First-principles data

compound	space group	functional	lowest optical phonon at the zone centre (negative if imaginary) [cm⁻¹]
InB4N2As3	R3m, No. 160	PET-OMat-S (machine-learned potential)	39.80
TiSiP	P4/nmm	DFT (PBEsol)	137.2
RuFe2AlC	P4/mmm, No. 123	DFT (PBEsol)	113.3
ZnCuHf2O6	R3, No. 146	MACE-MPA-0 (machine-learned potential)	96.96
Sr4In5La	P4/mmm, No. 123	DFT (PBEsol)	37.79
YSc2S3	P-3m1, No. 164	DFT (PBEsol)	135.9
Ba2Cu3O5	Immm, No. 71	SevenNet-0 (machine-learned potential)	56.99
InB6As7	R3, No. 146	PET-OMat-S (machine-learned potential)	109.1